DFT results

Calculations on electron carriers in monoclinic Sn(SO<sub>3</sub>)<sub>2</sub> [P2<sub>1</sub>/c] with r2SCAN + SOC yield a thermoelectric power at 300 K and a carrier density of 1e+18 cm⁻³ of -542 μV/K, a thermoelectric power at 300 K and a carrier density of 1e+19 cm⁻³ of -346 μV/K, a thermoelectric power at 300 K and a carrier density of 1e+20 cm⁻³ of -164 μV/K and a thermoelectric power at 300 K and a carrier density of 1e+21 cm⁻³ of -46 μV/K.
With DFT-r2SCAN, we obtain for orthorhombic MnPd<sub>2</sub> [Pnma] (at 600 K) a Λ<sub>median</sub> of heat-carrying phonons of 5.3 nm, a median speed of heat-carrying phonons of 2.3 km/s and a thermal-conductivity-weighted median phonon lifetime of 2.1 ps.
With DFT-r2SCAN, we obtain for orthorhombic Mg<sub>2</sub>GaVN<sub>4</sub> [Pmn2<sub>1</sub>] an energy above the convex hull of 31 meV per atom, an E<sub>coh</sub> per atom of 4.76 eV atom⁻¹ and a mass density of 3.95 g cm⁻³.
Calculations on rhombohedral Li<sub>4</sub>RuH<sub>6</sub> [R-3c] with DFT-r2SCAN (remark: without LO-TO splitting) yield a top zone-centre optical mode of 1846 1/cm.
With r2SCAN+U, we obtain for CoAs2O4 [P42/m] (at 600 K) a 50% thermal conductivity accumulation frequency of 48 1/cm and a 90% thermal conductivity accumulation frequency of 230 1/cm.
Calculations on RbPbI3 [Pnma] with r2SCAN+rVV10 yield a square root of the per-axis mean-square displacement (MSD) of Rb at 298 K of 0.195 angstrom, a square root of the per-axis mean-square displacement (MSD) of Pb at 298 K of 0.152 angstrom and a square root of the per-axis mean-square displacement (MSD) of I at 298 K of 0.166 angstrom.
Calculations on triclinic Mn(N<sub>2</sub>H<sub>5</sub>)<sub>2</sub>(SO<sub>4</sub>)<sub>2</sub> [P-1] with r2SCAN+U+rVV10 (remark: without LO-TO splitting) yield a top zone-centre optical mode of 3447 1/cm.
Calculations on monoclinic Si [C2/m] with DFT-r2SCAN yield a Frohlich constant for electrons of 0.009, a conduction-band polaron binding energy of 0.31 meV, a dimensionless Fröhlich hole–phonon coupling constant of 0.006, an E<sub>b</sub> (hole polaron) of 0.21 meV, a polaron-renormalised hole mass of 0.26 m0 and a mean polar LO phonon energy of 33 meV.
Calculations on rhombohedral ZnIn<sub>2</sub>GeO<sub>6</sub> [R3] with DFT-r2SCAN (remark: signs depend on the cell's orientation) yield a 13 component of the linear electro-optic tensor r of -3.48 pm/V, a 33 component of the linear electro-optic tensor r of -3.17 pm/V, a 51 component of the linear electro-optic tensor r of -0.69 pm/V, a 11 component of the linear electro-optic tensor r of -0.62 pm/V, a 22 component of the linear electro-optic tensor r of -0.32 pm/V and a 41 component of the linear electro-optic tensor r of 0.19 pm/V.
Calculations on monoclinic MnRh<sub>2</sub>Te<sub>2</sub>Se<sub>2</sub> [C2/m] with DFT-r2SCAN yield a Mn-projected mean phonon frequency of 131 1/cm, a Rh-projected mean phonon frequency of 165 1/cm, a Te-projected mean phonon frequency of 131 1/cm and a Se-projected mean phonon frequency of 145 1/cm.
Calculations on rhombohedral YInTeSe [R3m] with DFT-HSE06 yield an ε<sub>∞</sub> of 9.25, a refraction index of 3.04, a birefringence of 0.266, a below-bandgap Fresnel reflectance of 0.255 and an electronic polarisability of 21.8 Å³ per formula unit.
Calculations on p-type carriers in alpha-NaFeO2-type KBiS<sub>2</sub> with HSE06 + SOC yield a (PF/τ)_max (300 K) of 67 ×10¹⁰ W/(m K² s), a (PF/τ)_max (600 K) of 89 ×10¹⁰ W/(m K² s) and a (PF/τ)_max (900 K) of 92 ×10¹⁰ W/(m K² s).
With r2SCAN+rVV10, we obtain for monoclinic Cd<sub>2</sub>Sn<sub>2</sub>SbAs<sub>3</sub> [C2] (remark: without LO-TO splitting) a top zone-centre optical mode of 226 1/cm.
With r2SCAN+U, we obtain for MnAlSiO5 [Pnnm] a max. phonon frequency of 1056 1/cm, an arithmetic mean of the phonon frequencies of 490 1/cm, a Debye temperature from the mean phonon frequency of 939 K, a largest phonon band gap of 91 1/cm, a phonon zero-point energy E<sub>ZP</sub> of 91.1 meV per atom and a specific isochoric heat capacity c<sub>v</sub> at T = 298 K of 0.677 J g⁻¹ K⁻¹.
With r2SCAN + SOC, we obtain for rhombohedral GaAlP<sub>2</sub> [R3m] a Seebeck coefficient at zero doping and T = 900 K of -186 μV/K.
With r2SCAN + SOC, we obtain for electron carriers in rhombohedral Mg<sub>3</sub>MoO<sub>6</sub> [R3] a thermoelectric power at 900 K and a carrier density of 1e+18 cm⁻³ of -846 μV/K, a thermoelectric power at 900 K and a carrier density of 1e+19 cm⁻³ of -647 μV/K, a thermoelectric power at 900 K and a carrier density of 1e+20 cm⁻³ of -449 μV/K and a thermoelectric power at 900 K and a carrier density of 1e+21 cm⁻³ of -251 μV/K.
Calculations on monoclinic MgZn<sub>3</sub>S<sub>4</sub> [Pm] with DFT-r2SCAN yield a C<sub>11</sub> of 133 GPa, a C<sub>12</sub> of 44.5 GPa, a C<sub>13</sub> of 46.2 GPa, a C<sub>22</sub> of 116 GPa, a C<sub>23</sub> of 55.4 GPa and a C<sub>33</sub> of 115 GPa.
Calculations on rhombohedral Li<sub>4</sub>Pt<sub>3</sub>Si [R32] with HSE06 + SOC yield an intrinsic carrier density at 300 K of 1.4e+21 cm⁻³, an intrinsic carrier density at 600 K of 1.5e+21 cm⁻³ and an intrinsic carrier density at 900 K of 1.6e+21 cm⁻³.
Calculations on electron carriers in tetragonal AgAlSnTe<sub>4</sub> [I-4] with r2SCAN + SOC (remark: The undoped crystal's own electrons and holes change the coefficient by 10 μV/K or more up to 10¹⁹ per cm³ at 900 K, and the second set's often at heavier doping and lower temperature too. Those values hang on the gap, and on giving electrons and holes the same relaxation time. r2SCAN usually makes a gap too narrow. HSE06 gives these bands a gap of 0.96 eV) yield a (PF/τ)_max (300 K) of 4.7 ×10¹⁰ W/(m K² s), a (PF/τ)_max (600 K) of 13 ×10¹⁰ W/(m K² s) and a (PF/τ)_max (900 K) of 21 ×10¹⁰ W/(m K² s).
With DFT-r2SCAN, we obtain for trigonal ScTiSbO<sub>6</sub> [P-31c] a square root of the c-axis mean-square displacement (MSD) of Sc at 298 K of 0.065 angstrom, a root-mean-square displacement of scandium perpendicular to the c axis at 298 K of 0.072 angstrom, a square root of the c-axis mean-square displacement (MSD) of Ti at 298 K of 0.084 angstrom, a root-mean-square displacement of titanium perpendicular to the c axis at 298 K of 0.061 angstrom, a square root of the c-axis mean-square displacement (MSD) of Sb at 298 K of 0.065 angstrom and a root-mean-square displacement of antimony perpendicular to the c axis at 298 K of 0.054 angstrom.
Calculations on tetragonal Sr<sub>2</sub>Cu<sub>2</sub>SeSF<sub>2</sub> [P4mm] with DFT-HSE06 yield an ε<sub>∞</sub> of 4.75, a refraction index of 2.18, a birefringence of 0.309, a below-bandgap Fresnel reflectance of 0.138 and an electronic polarisability of 18.5 Å³ per formula unit.
With HSE06 + SOC, we obtain for electron carriers in cubic PtIn<sub>6</sub>Si<sub>2</sub>O<sub>9</sub> [Fm-3m] a thermoelectric power at 300 K and a carrier density of 1e+18 cm⁻³ of -467 μV/K, a thermoelectric power at 300 K and a carrier density of 1e+19 cm⁻³ of -272 μV/K, a thermoelectric power at 300 K and a carrier density of 1e+20 cm⁻³ of -106 μV/K and a thermoelectric power at 300 K and a carrier density of 1e+21 cm⁻³ of -27 μV/K.
Calculations on Ag2AlSbS4 [P1] with DFT-r2SCAN yield a highest linear electro-optical (Pockels) coefficient of 14.8 pm/V, a largest EO figure of merit n³r of 336 pm/V and a maximum electro-optic figure of merit n³r/ε (ε along the field) of 18.8 pm/V.
With r2SCAN+rVV10 and r2SCAN, we obtain for trigonal IrSF [P3m1] (remark: signs depend on the cell's orientation) a piezoelectric constant d15 of 11.7 pC/N, a piezoelectric constant d22 of 0.1 pC/N, a piezoelectric constant d31 of -1.6 pC/N and a piezoelectric constant d33 of 0.1 pC/N.